Crystal  Symmetry  System  Method  Remark  Result
conversion of Ti(CH$_{3}$CH(CH$_{2}$)CH$_{3}$)Cl$_{3}$* + H* to TiCl$_{3}$* + CH$_{3}$CH(CH$_{3}$)CH$_{3}$* over the Al-terminated (110) surface of Al$_{3}$Ti  -  -  rev-vdW-DF2  this method missed its lab check  ΔE‡ from the separately adsorbed reactants 0.81 eV
Ru  P63/mmc  Ti on Ru's site at the basal ⟨a⟩ edge dislocation, Burgers vector 1/3⟨11-20⟩, line along ⟨1-100⟩, glide plane (0001), one defect per 9.3 Å of line  r2SCAN on PBEsol geometries  this method missed its lab check in other metals  segregation energy to the dislocation, sign chosen so that positive means attraction 1.21 eV
gaseous Te(iPr)F  -  name: fluoro(isopropyl)tellurium  CCSD(T)//ωB97X-D3(BJ)  not checked against measurements  ionisation energy (vertical) 8.31 eV; IP_ad 8.24 eV; vertical electron affinity 0.22 eV; electron affinity (adiabatic) 0.94 eV; vertical detachment energy of the anion 1.82 eV
Nb–Tc pair (neutral atoms, isolated)  -  lowest electronic state found, relative to the separate atoms  scalar-relativistic PBE0  not checked against measurements  interatomic potential energy U(r) at r = 1.3 Å 31.65 eV; interatomic potential energy U(r) at r = 1.4 Å 15.47 eV; interatomic potential energy U(r) at r = 1.5 Å 5.834 eV; interatomic potential energy U(r) at r = 1.6 Å 0.350 eV; interatomic potential energy U(r) at r = 1.8 Å -3.815 eV; interatomic potential energy U(r) at r = 2 Å -4.333 eV
amorphous 2:1:2 indium-gallium-zinc oxide  -  O atom (bonded to 4 In; 3.58 Å from the defect) at an O vacancy holding one H (charge -1; as H on metal; the missing O was bonded to 3 In; nearest metals In at 2.1 Å, In at 2.1 Å, In at 2.2 Å, Ga at 3.3 Å and In at 3.3 Å)  LAK on r2SCAN geometries  such values missed their lab check; a learned potential made the glass; metals trap two of the electrons, and in HSE06 such forms are almost never as stable as charge +1  ¹⁷O NMR quadrupolar coupling parameter C_Q -2.62 MHz
HfO$_{2}$($\bar{1}$11) (monoclinic, fluorinated surface, 18.3 F/nm²)  -  ligand transfer F* + SiCl4 → Cl* + SiFCl3, which hands Cl to a top Hf atom (originally bonded to 5 F and 3 O), 1.31 nm² cell  ωB97M-V//r2SCAN+rVV10  not checked against measurements; other bonds change too; the product has a lower form; the starting site has a lower form; the surface is metastable, as it has a lower form  E$_{rxn}$, isolated reactants to isolated products 0.70 eV; reaction energy of the product desorption step 0.96 eV
a-Si$_{3}$N$_{4}$ surface bearing 4.3 NH$_{2}$ groups and 4.3 NH groups per nm²  -  reaction N-H* + MoOF4 → N-MoOF3* + HF at a full inhibitor layer of acetic acid (bound by AcOH + NH2* → C2H3O2* + NH3; 4.3 per nm²), 1.16 nm² cell, gas at 10 Pa  transition-state theory on optB88-vdW//r2SCAN+rVV10  not checked against measurements; a structure isn't fully relaxed; from a constrained structure, not a true saddle; its edge-sharing tetrahedra may be unusually reactive; one patch of a glass that a learned potential made; the slab has a lower form; with estimated vibrations  k$_{B}$ T² d ln k/dT for the reaction from the adsorbed state at 400 °C 1.37 eV; log10 of the forward rate constant from the adsorbed state (s⁻¹) at 400 °C 3.0; log10(k$_{rev}$/s⁻¹) at 400 °C 7.0; log10 γ (γ = reaction probability per collision) at 400 °C -4.0
clean ($\bar{1}$11)-oriented monoclinic ZrO$_{2}$ surface  -  F atom (in C4F4; bonded to C, and to Zr of the surface) of reacted hexafluorobutadiene (split into C4F4 (on O and Zr) and 2 × F (on Zr)), coverage 0.75 per nm²  r2SCAN+rVV10  other products may be lower  internuclear distance of the fluorine-carbon bond 1.48 Å; r(F_ads–Zr_surf) 2.40 Å; z − z(top heavy atom of the adsorbate-free surface) 1.1 Å
Mo  Im$\bar{3}$m, cubic  in shear on (110) along [1-10], other stresses relaxed  r²SCAN  -  volumetric strain at a shear strain of 17.5% 1.1 %; volumetric strain at a shear strain of 18.4% 1.2 %; volumetric strain at a shear strain of 19.2% 1.4 %; volumetric strain at a shear strain of 21% 1.6 %
pristine RuAl(110)  -  O atom (in C6H15O3Si; bonded to C and Si, and to Ru of the surface) of reacted Si(OEt)4 (split into C6H15O3Si (on Al and Ru) and C2H5O (on Al and Ru)), coverage 1.00 per nm²  r2SCAN ΔSCF on r2SCAN+rVV10 geometries  its lab check passed, but had no case like this; other products may be lower  O 1s binding energy (referenced to the Fermi level, calibrated to one measured line) 532.20 eV
gas-phase reaction AlH2(CH3O) → AlH3 + HCHO  -  -  r2SCAN+rVV10//PBE0-D3(BJ)  the same calculation in ωB97M-V missed its lab check on main-group barriers; the saddle lies below the separated products  activation enthalpy at 298 K (one step) 176.9 kJ/mol
V_O in amorphous In-Zn-O (In:Zn = 1:3 at. ratio)  -  153-atom sample no. 3, Fermi level at the conduction band minimum, against ½O2  HISS  a learned potential made the glass; not checked against measurements  E$_{form}$,min + E$_{mig}$ (long-range), charge +2 4.40 eV